First-principles data

crystal; space group; system; functional; result
Co2Si; I4/mmm, tetragonal; on the lattice of Pt2Si; GGA-PBE; "average nearest-neighbor distance 2.494 Å; mean Co-site bond distance (CN = 10) 2.725 Å"
PbSi9; I-4, tetragonal; +3.6% shear strain between [110] and [001]; r²SCAN; "average nearest-neighbor distance 2.373 Å; minimum distance from Pb to its nearest neighbors 2.613 Å; first-shell Pb bond distance (max.) 2.646 Å"
ordered CsBaCl1.5I1.5; Pmmm, orthorhombic; on the lattice of Cs2Pb2Cl3I3; GGA-PBE; "average nearest-neighbor distance 3.234 Å; mean Ba-site bond distance (CN = 6) 3.052 Å"
Sn2Sb2Te5; R3m, rhombohedral; +2% biaxial strain in the (0001) plane, other dimensions held; r²SCAN+rVV10; "average nearest-neighbor distance 3.038 Å; minimum distance from Te to its nearest neighbors 2.990 Å; first-shell Te bond distance (max.) 3.416 Å"
NiFe; Cm; +2% biaxial strain in the (001) plane, other dimensions held; GGA-PBE; "average nearest-neighbor distance 2.503 Å; minimum distance from Fe to its nearest neighbors 2.486 Å; first-shell Fe bond distance (max.) 2.617 Å"
ZrSn2S6; -; sheet, +1% biaxial strain in its plane; GGA-PBE; "average nearest-neighbor distance 2.591 Å; height difference Δz between the highest and lowest atoms 2.942 Å; minimum distance from Zr to its nearest neighbors 2.583 Å; first-shell Zr bond distance (max.) 2.637 Å"
BiNbLi2O6; R3, rhombohedral; -3% biaxial strain in the (0001) plane, other dimensions held; GGA-PBEsol; "average nearest-neighbor distance 1.985 Å; minimum distance from Nb to its nearest neighbors 1.885 Å; first-shell Nb bond distance (max.) 2.119 Å"
ordered Ga0.5Sc0.5N; Cm, monoclinic; on the lattice of GaAlN2; GGA-PBE; "average nearest-neighbor distance 1.902 Å; mean Sc-site bond distance (CN = 4) 1.983 Å"